Calculated properties

crystal  space group  system  theory  remark  E_form [eV]
MgCdZnO₃  Cm, #8  neutral antisite Mg on the Zn sublattice, biaxially strained by +1% in the (11-20) plane, supercell of 24 atoms, pure-element chemical potentials  DFT (LDA)  doubtful: it includes the strain energy of another functional's geometry  -2.7